## tetragonal Ta5Fe (P4/mmm, tetragonal)
HSE12s results
remark: doubtful: it relaxed to a cell whose proportions differ from the given one's by over 8%; without LO-TO splitting
ω_max(Γ): 227 1/cm